First-principles data

compound; space group; case; theory; W_adh with Ag(001) (DFT, r²SCAN) [J m⁻²]; ratio of work of adhesion to work of cohesion for the interface with Ag(001) (DFT-r2SCAN); specific interfacial energy in contact with silver (001) using the r2SCAN functional [J m⁻²]
Mg3MoO6; R-3; partner: Ag(001); r²SCAN; 0.50; 0.25; 1.59